Formula  System  Method  Cu-I distance (breaking bond) [Å]  Order of the breaking copper-iodine bond from Mayer analysis  Forming H–I bond length [Å]  Mayer bond index for the forming H-I bond
transition state of the gas-phase abstraction CuI + H → Cu + HI  reaction path with 2S+1 = 2  ωB97X-D3(BJ)  3.24  0.23  1.70  0.74